{"compound": "single Ru adatom at a B step (with a triangular microfacet) of Ru(0001), with Mn in every third edge site", "method": "PBEsol", "remark": "functionals disagree on its spin; the added element's arrangement is assumed", "minimum Ru distance at the step's foot [Å]": 2.47, "AIM atomic charge at the step's foot [e]": -0.07, "Hirshfeld local magnetic moment magnitude at the bottom of the step [Bohr magnetons]": 0.06}
{"compound": "Rh monomer on a pseudomorphic Ru monolayer supported on Rh(111)", "method": "PBEsol", "remark": "the added element's arrangement is assumed", "closest Ru separation at the energetically most favourable adsorption site [Å]": 2.41, "h_ad at the global-minimum site (zero at the clean surface's outermost atom) [Å]": 1.75, "Bader charge at the most stable site [e]": -0.13, "absolute Hirshfeld spin moment of the adatom at its most stable site [Bohr magnetons]": 0.00, "E_hcp − E_fcc [eV]": -0.239}
{"compound": "a single Cu adatom on bare RuAl(110)", "method": "rev-vdW-DF2", "closest Ru separation at the energetically most favourable adsorption site [Å]": 2.46, "h_ad at the global-minimum site (zero at the clean surface's outermost atom) [Å]": 1.91, "Bader charge at the most stable site [e]": -0.08, "absolute Hirshfeld spin moment of the adatom at its most stable site [Bohr magnetons]": 0.00}
{"compound": "isolated Mo adatom on a pseudomorphic Ru monolayer on Cu(111)", "method": "PBEsol", "remark": "the adatom is partly embedded, or the surface buckles under it; the added element's arrangement is assumed", "closest Ru separation at the energetically most favourable adsorption site [Å]": 2.36, "h_ad at the global-minimum site (zero at the clean surface's outermost atom) [Å]": 1.26, "Bader charge at the most stable site [e]": 0.60, "absolute Hirshfeld spin moment of the adatom at its most stable site [Bohr magnetons]": 0.01}
{"compound": "isolated Cu adatom on a pseudomorphic Ru monolayer on Ta(110)", "method": "PBEsol", "remark": "the clean slab's structure differs between functionals; the added element's arrangement is assumed", "shortest distance to an Ru atom at the transition state of the lowest-barrier hop [Å]": 2.39, "perpendicular height at the transition state for the most favourable hop, referenced to the clean surface's highest atom [Å]": 0.86, "Bader charge at the transition state of the lowest-barrier hop [e]": -0.10, "size of the adatom's Hirshfeld spin moment at the activated state of the easiest hop [Bohr magnetons]": 0.00}
{"compound": "single Ru adatom on a pseudomorphic Ru bilayer on the Pt(111) surface", "method": "r²SCAN+rVV10", "remark": "the added element's arrangement is assumed", "closest Ru separation at the energetically most favourable adsorption site [Å]": 2.37, "h_ad at the global-minimum site (zero at the clean surface's outermost atom) [Å]": 1.57, "Bader charge at the most stable site [e]": -0.09, "absolute Hirshfeld spin moment of the adatom at its most stable site [Bohr magnetons]": 0.30, "E_hcp − E_fcc [eV]": -0.440}
{"compound": "isolated W adatom on W(110) with in-surface Ru at a concentration of 1/4 ML", "method": "r²SCAN+rVV10", "remark": "the added element's arrangement is assumed", "closest Ru separation at the energetically most favourable adsorption site [Å]": 2.36, "h_ad at the global-minimum site (zero at the clean surface's outermost atom) [Å]": 1.60, "Bader charge at the most stable site [e]": -0.03, "absolute Hirshfeld spin moment of the adatom at its most stable site [Bohr magnetons]": 0.00}